Task: estimate the AM05 result for Al substituting for In in phi-AgIn2 (space group I4/mcm) (6.25% Al) (remark: doubtful: the k-mesh, or the interpolation on it, may be too coarse).
Answer: density of states within about 0.4 eV of the Fermi energy 0.361 states/eV per atom

Task: estimate the r2SCAN+rVV10 result for the (10-11) surface of SrMn2F6 (space group P-31m) (10.5 Å film).
Answer: total magnetic moment per atom 1.11 μB per atom

Task: estimate the MACE-MPA-0 (machine-learned potential) result for a neutral H interstitial in Ca3InN3 (space group P63/m) (28-atom cell, from the pure elements).
Answer: E_form -0.73 eV

Q: What does MS-PBEl give for La₄MgCaSe₅S (space group Pm, #6)?
A: The theoretical band-gap energy is 0.00 eV.

Q: What does DFT-PBEsol give for NiCo₅Rh₂(112̄0) (space group R3m, #160) (d_slab = 5.1 Å)?
A: The work function φ is 4.56 eV.

Task: estimate the WC result for the As_O defect (2-fold site) in indium vanadate-V (1/16 substitution) (remark: doubtful: it includes the strain energy of another functional's geometry).
Answer: substitution energy 4.71 eV

Q: What does DFT-HSE06 give for Ca3AuAl3Ge2 (space group P31m)?
A: The density of states within about 0.4 eV of the Fermi energy is 0.143 states/eV per atom.

Q: What does WC give for Al₂Ta₃C(001) (space group P4₁32, #213) (d_slab = 5.3 Å) (remark: doubtful: it includes the strain energy of another functional's geometry)?
A: The surface energy is 3.00 J/m2.

Task: estimate the DFT-r2SCAN result for the Fe_Pt defect in ZnAgAuPt (space group P4mm, #99) (1/8 substitution).
Answer: lattice parameter a 2.854 angstrom, cell length c 7.753 angstrom, mean dopant-site bond length (CN = 12) 2.760 angstrom and relative change in mean atomic volume -0.126 %

Q: What does r2SCAN+rVV10 give for ThSe₂Cl₂ (space group C2/m, #12)?
A: The m_e* is 0.45 m_0.

Q: What does DFT-PBEsol give for the As_Co defect in Heusler Co₂MnGe (As doping level: 12.5%)?
A: The density of states within about 0.4 eV of the Fermi energy is 0.556 states/eV per atom, the spin polarisation in the vicinity of the Fermi level is -3.78 %, the total spin magnetic moment of the cell is 20 μ_B and the largest atomic spin magnetic moment is 3.083 μ_B.

Task: estimate the DFT-HSE06 result for the Ru_Ir defect in CuIrCa₂N (space group P4/mmm, #123) (1/6 substitution).
Answer: substitution energy 0.53 eV